Simulation summary

Task: estimate the r2SCAN+rVV10 result for a surface Hf atom (bonded to 6 O, and to O of the adsorbate; 3.3 Å below the adsorbate-free surface's top heavy atom) beside intact adsorbed Si(OEt)4 on a-HfO2 (6.7 OH/nm²) (coverage 0.84 × 10¹⁴ cm⁻²) (remark: one small patch, and a learned potential made the glass; a bond of the surface opens).
Answer: distance from Hf to its nearest bonded O neighbour 1.98 Å, d_max(Hf–O) 2.39 Å and bond length between surface Hf and adsorbate O 2.25 Å